First-principles data

We ran HSE06+D3 on Ge₂P₂Se₆ [P2₁/c] and found that its volume is 24.0 Å³ per atom.
We ran r2SCAN+rVV10 on the (110) surface of NbMo2Au2 [I4/mmm] and found that its work function Φ is 4.57 eV.
We ran r2SCAN on CuZn2ScO4 [P-3m1] and found that its shear elastic modulus is 46 GPa and its E is 124 GPa.
We ran PBEsol on the (101) ordered Cd₁.₅Zn₀.₅Nb₂O₇ surface [C2] (remark: may be polar) and found that its surface energy is 0.99 J/m^2.
When bismuth tetroxide [C2/c] is calculated with r2SCAN, the incompressibility is 79 GPa.
We ran HSE06 on MgPt(BO₃)₂ [R3̄] and found that its calculated min. direct gap is 4.24 eV and its calculated fundamental gap including spin–orbit effects is 4.16 eV.
We ran r2SCAN on TiRu₄Ga₅ [P4/nmm] and found that its volume is 13.9 Å³ per atom.
We ran r2SCAN+rVV10 on Mg₂ZnO₃ [C2/m] and found that its density is 4.79 g/cm3, its formation energy ΔEcp relative to the most competing phases is 24 meV atom⁻¹ and its energy of cohesion is 4.86 eV/atom.
When Zr3TiWMnGe3 [Immm] is calculated with r2SCAN, the shear elastic modulus is 76 GPa and the E is 193 GPa.
We ran r2SCAN on LuCo₂P₂ [I4/mmm] and found that its highest magnetic moment on any atom is 0.82 Bohr magnetons, its μ_0M_s is 0.00 T, its absolute value of the spin polarization at EF is 0.00 % and its lowest energy among non-FM spin configurations, referenced to FM is -7 meV per magnetic atom.
When Al₃AsP₂ [Cmc2₁] is calculated with HSE06's gap, shifted by Allen-Heine-Cardona theory (r2SCAN) and a learned potential's expansion (of a structure that only it relaxed), the band gap at room temperature using r2SCAN phonons is 2.41 eV.
When CuCd₂GaTe₄ [I4̄2m] is calculated with HSE06+D3, the magnetic moment per atom is 0.00 μB per atom.
When W₂Be₃Si [P4₃32] is calculated with r2SCAN, the density is 10.73 g/cm3, the formation energy ΔEcp relative to the most competing phases is 44 meV atom⁻¹, the energy of cohesion is 5.61 eV/atom and the D(EF) is 0.42 per eV per atom.
We ran r2SCAN on Heᵢ in Ta₅P₄ [I4/m] (remark: in a cell of 18 atoms) and found that its binding energy of a single interstitial He atom is -0.84 eV and its ΔV_rel(He_i) is 4.3 Å3.
We ran r2SCAN on the (100) tetragonal pentavanadium trisilicide surface and found that its work function Φ is 3.56 eV.
When the (001) K₂HgCd₂Te₄ surface [Ibam] is calculated with r2SCAN (remark: may be polar), the surface energy is 0.55 J/m^2.
We ran r2SCAN+rVV10 on LiGeB₆ [Cmce] and found that its volume is 9.0 Å³ per atom.
We ran HSE06, as a correction to r2SCAN+rVV10 on the (0001) surface of BiTiSbO6 [P312] (against: CdTe) and found that its HSE06-calculated ionization energy (IE) is 5.64 eV and its HSE06 electron affinity is 2.56 eV.
When ReAu₁₁Bi₆Sb₁₂Te₆ [P3] is calculated with r2SCAN, the incompressibility is 74 GPa.
We ran r2SCAN on Tm₂CrO₆ [C2/c] and found that its shear elastic modulus is 27 GPa and its E is 77 GPa.
We ran r2SCAN+rVV10 on Sr₂BiInS₅ [Cmc2₁] and found that its incompressibility is 50 GPa.
When BaHf2N3 [Cmcm] is calculated with r2SCAN, the volume is 16.4 Å³ per atom.
When cesium aluminate [Fd3̄m] is calculated with r2SCAN, the average surface energy γ_avg of the Wulff particle is 1.02 J/m^2, the largest {hkl} Wulff area fraction is 55 %, the flatness of the equilibrium crystal shape is 1, the crystal elongation from the Wulff construction is 1, the Wulff crystal sphericity is 0.94 and the formation energy of a 5 nm nanoparticle is -2.636 eV/atom.
We ran r2SCAN+D4 on Ge₂₉Se₂₇ [Cm] and found that its magnetic moment per atom is 0.00 μB per atom.